DFT results

r²SCAN gives a sheet of PdTe2 (-2% biaxial strain in its plane) an EA of 3.80 eV.